Calculated properties

With PBEsol, we obtain for a neutral lead-on-selenium antisite (site 2 of 2) in Pb₄Se₃Te [I4/mmm, No. 139] (40-atom supercell, elemental reference states) (remark: doubtful) a formation energy of 2.43 eV.

With HSE06, we obtain for a neutral tin self-interstitial in SnMoTe₄ [P6̄m2, No. 187] (24-atom supercell, elemental reference states) (remark: doubtful: it includes the strain energy of another functional's geometry) a formation energy of 0.03 eV.

Calculations on a neutral missing calcium atom in Ca₂PtNiN [P4/mmm, No. 123] (30-atom supercell, elemental reference states) with r2SCAN yield a formation energy of 4.02 eV.

With PET-OMat-S (machine-learned potential), we obtain for a neutral Ag vacancy (4-fold site) in Sr2MgAg3Bi4 [P-4m2] (30-atom cell, from the pure elements) a formation energy of -0.09 eV.

Calculations on a neutral hydrogen interstitial in Pt₂S₂SeTe [P3m1, No. 156] (36-atom supercell, elemental reference states) with vdW-DF3-opt1 (remark: doubtful: it includes the strain energy of another functional's geometry) yield a formation energy of 0.38 eV.

With PBEsol, we obtain for a neutral cadmium-on-magnesium antisite in MgCd₅S₆ [P3m1, No. 156] (48-atom supercell, elemental reference states) a formation energy of 1.55 eV.

With rev-vdW-DF2, we obtain for a neutral cobalt-on-aluminum antisite in CoAlSi [F4̄3m, No. 216] (24-atom supercell, elemental reference states) (remark: doubtful: it includes the strain energy of another functional's geometry) a formation energy of 0.45 eV.

Calculations on a neutral silicon self-interstitial in Ge₃Si₂ [I4̄m2, No. 119] (30-atom simulation cell, Si-rich chemical potentials) with HSE06 (remark: doubtful: it includes the strain energy of another functional's geometry) yield a formation energy of 4.50 eV.

Calculations on a neutral oxygen interstitial in CaPt₃B [P6̄m2, No. 187] (30-atom supercell, elemental reference states) with MACE-MPA-0 (machine-learned potential) yield a formation energy of -1.18 eV.

With HSE06, we obtain for a neutral missing oxygen atom (next to 2 Sn and 2 Zn) in Sn₂ZnO₃ [Pmmn, No. 59] (24-atom supercell, elemental reference states) (remark: doubtful: it includes the strain energy of another functional's geometry) a formation energy of 3.67 eV.

Calculations on a neutral palladium-on-ruthenium antisite in V₆RuPd [Pm3̄, No. 200] (32-atom supercell, elemental reference states) with MACE-MPA-0 (machine-learned potential) yield a formation energy of 0.72 eV.

With MACE-MPA-0 (machine-learned potential), we obtain for a neutral missing rhodium atom in Ti₅Rh₃ [Im3̄m, No. 229] (32-atom simulation cell, Rh-rich chemical potentials) a formation energy of 3.00 eV.